DFT results

r2SCAN meta-GGA gives the 102 O atoms in non-crystalline In–Ga–Zn oxide with [In]:[Ga]:[Zn] = 2:3:1 (melt-quench model no. 7, without defects) (remark: such values missed their lab check; a learned potential made the glass) a mean absolute ¹⁷O NQCC (C_Q) over all O nuclei of 4.23 MHz, a ⟨abs(C_Q)⟩ of ¹⁷O over the 3 sites with 2 metal–O bonds each of 4.98 MHz, a ⟨abs(C_Q)⟩ of ¹⁷O over the 69 sites with 3 metal–O bonds each of 4.83 MHz and a ⟨abs(C_Q)⟩ of ¹⁷O over the 30 sites with 4 metal–O bonds each of 2.80 MHz.
r2SCAN meta-GGA gives the 96 O atoms in non-crystalline Ga-Zn oxide of metal composition Ga:Zn = 2:1 (melt-quench model no. 3, without defects) (remark: such values missed their lab check; a learned potential made the glass) a mean absolute ¹⁷O NQCC (C_Q) over all O nuclei of 4.67 MHz, a ⟨abs(C_Q)⟩ of ¹⁷O over the 73 sites with 3 metal–O bonds each of 5.08 MHz and a ⟨abs(C_Q)⟩ of ¹⁷O over the 21 sites with 4 metal–O bonds each of 3.09 MHz.